DFT results

| Formula | Symmetry | Theory | Result |
|---|---|---|---|
| Y2AuTe | Cmcm, #63 | r²SCAN | bulk modulus 72 GPa |
| Y3AlO6 | Cmc21, #36 | HSE06 | formation energy -3.58 eV/atom |